Simulation summary

At the RPBE level, N at the Rh(111)/β-Si3N4(0001) coincidence interface (interfacial solute density of one atom per 1.56 nm², 25:3 surface cells in coincidence at 30°, Si3N4 side strained by 2% and 2%) (remark: not checked against measurements; an idealized interface, with no sites tried inside the Si3N4) shows a segregation energy from an interstitial site in bulk Rh (negative if bound) (most stable site) of -1.28 eV. According to r²SCAN, B at the metal/ceramic-type coincidence boundary joining Rh(111) to the Si-terminated (111) face of 3C-SiC (interfacial solute density of one atom per 0.75 nm², 4:3 surface cells in coincidence at 30°, SiC side strained by 0.7% and 0.7%) (remark: not checked against measurements; an idealized interface, with no sites tried inside the SiC) has a segregation energy from an interstitial site in bulk Rh (negative if bound) (most stable site) of -0.31 eV. According to r²SCAN, hydrogen at the coincidence-lattice interface between the (111) face of Rh and the (001) face of TiN (most stable interstitial site, 1.00 nm² per solute atom, 16:11 coincidence of surface unit cells, 4.3° in-plane rotation, strain in TiN of 2.4% and -0.8%) (remark: not checked against measurements; an idealized interface, with no sites tried inside the TiN) has a segregation energy from an interstitial site in bulk Rh (negative if bound) of -0.24 eV. At the r²SCAN level, interfacial B in the Rh(111)/Ta-TaN(0001) coincidence interface (Ta-terminated TaN, WC structure type) (interfacial solute density of one atom per 1.00 nm², 16:13 surface cells in coincidence at 13.9°, TaN side strained by 1.5% and 1.5%) (remark: not checked against measurements; an idealized interface, with no sites tried inside the TaN) shows a segregation energy from an interstitial site in bulk Rh (negative if bound) (most stable site) of -0.27 eV. According to RPBE, C impurity at the coincidence-matched Rh(111)/Ta(110) (bcc) heterointerface (solute coverage 1 atom per 0.75 nm², 6:5 coincidence cell, 19.5° rotation, Ta strained -0.4% and -2.4%) (remark: not checked against measurements; an idealized interface, with no sites tried inside the Ta) has a segregation energy from an interstitial site in bulk Rh (negative if bound) (most stable site) of -0.86 eV. According to PBEsol, C at the coincidence-site interface formed by joining Rh(111) to Ti(0001) (solute coverage 1 atom per 1.00 nm², 16:13 coincidence cell, 13.9° rotation, Ti strained 1.6% and 1.6%) (remark: not checked against measurements; an idealized interface, with no sites tried inside the Ti; a lower structure may exist) has a segregation energy from an interstitial site in bulk Rh (negative if bound) (most stable site) of -0.66 eV. According to PBEsol, hydrogen at the Σ5 (001) twist grain boundary in face-centered cubic rhodium (solute concentration at the boundary of 1 atom/0.72 nm²) (remark: the same calculation in r2SCAN missed its lab check) has a segregation energy from an interstitial site in bulk Rh (negative if bound) (most stable site) of -0.26 eV. According to PBEsol, the H atom at the coherent Rh/Ru interface with Rh(111) ∥ Ru(0001) (solute coverage 1 atom per 0.75 nm², 1:1 coincidence cell, 0° rotation, Ru strained -0.6% and -0.6%) (remark: not checked against measurements; an idealized interface, with no sites tried inside the Ru) has a segregation energy from an interstitial site in bulk Rh (negative if bound) (most stable site) of -0.04 eV. According to PBEsol, O at the coincidence interface of Rh(111) with N-terminated wurtzite AlN(000-1) (one solute atom per 0.75 nm², matched at 4:3 surface cells, rotated by 30°, AlN strained by -0.1% and -0.1%) (remark: not checked against measurements; an idealized interface, with no sites tried inside the AlN) has a segregation energy from an interstitial site in bulk Rh (negative if bound) (most stable site) of -1.38 eV.